Simulation summary

Crystal, Space group, Theory, Result
La2Ni9Al, Cmmm, DFT-r2SCAN, largest local moment 0.41 Bohr magnetons; saturation magnetisation μ_0M_s 0.11 T; absolute value of the spin polarization at E_F 41 %; magnetic energy difference ΔE = E_other − E_FM (lowest-energy other order) 12 meV per magnetic atom
PrAgAl2, R-3m, DFT-r2SCAN, density ρ 6.05 g/cm^3; formation energy ΔE_cp relative to the most competing phases 16 meV per atom; D(E_F) 0.55 per eV per atom